Computed values

formula & space group & functional & remark & formation enthalpy [eV/atom] & observed \\
\hline
Cs$_{2}$K$_{2}$Cd$_{4}$As$_{3}$P & Cm & PET-MAD-S 1.6 (machine-learned potential) & - & -0.53 & - \\
Cs$_{2}$NaCdF$_{6}$ & Fm-3m & HSE & - & -2.31 & - \\
Ca2RhZn3 & R-3m & r²SCAN & - & -0.41 & - \\
Mo2Sn3Si & Fmm2 & rSCAN & doubtful: it includes the strain energy of another functional's geometry & 0.11 & - \\
NaInPbO$_{4}$ & I-4 & r²SCAN & - & -1.24 & - \\
LaYNb$_{2}$O$_{8}$ & I-4 & HSE & - & -3.27 & - \\
AlAsS$_{4}$ & I-4 & PET-MAD-S 1.6+D3(BJ) (machine-learned potential) & - & -0.61 & - \\
NbGe$_{2}$ & I4/mmm & rSCAN & doubtful: it includes the strain energy of another functional's geometry & -0.25 & NbGe2 (hexagonal, P6222): formation enthalpy = -87.1 kJ/mol (298 K, derived from disproportionation temperature and thermodynamic data) \\
MgAgInTe$_{3}$ & Cm & HSE & - & -0.61 & - \\
Pt$_{4}$Se$_{3}$S$_{5}$ & Pm & rVV10 & - & -0.41 & - \\
CoGe$_{2}$ & I4/mcm & SevenNet-l3i5 (machine-learned potential) & - & -0.17 & - \\
ScPdCdZn & F-43m & MACE-MPA-0 (machine-learned potential) & - & -0.46 & - \\
Mo$_{2}$RuNi & Pmm2 & BLYP & - & 0.00 & - \\
Ca$_{2}$AuCuP$_{2}$ & P-6m2 & PET-MAD-S 1.6 (machine-learned potential) & - & -0.97 & - \\
In$_{3}$PAsSb & Cm & r²SCAN & - & -0.31 & - \\
InPO$_{2}$S$_{2}$ & P1 & WC & - & -1.17 & - \\
YSc$_{2}$Pd$_{3}$ & P4/mmm & GGA-PBEsol & - & -0.88 & - \\
Ga4AlP2As3 & R3m & HSE & doubtful: it includes the strain energy of another functional's geometry & -0.52 & - \\
HfTiMnCo & P4mm & HSE & - & 0.13 & - \\
YPdAs & F-43m & GGA-PBEsol & - & -1.11 & - \\
Mg$_{5}$ZnS$_{3}$Se$_{3}$ & R3 & GGA-PBEsol & - & -1.20 & - \\
TaNiAl & P-6m2 & r²SCAN & - & -0.31 & - \\
Ta$_{2}$Ru & P-3m1 & GGA-PBEsol & - & -0.28 & - \\
Ca$_{6}$Sn$_{2}$NF & Fm-3m & LDA & - & -1.60 & - \\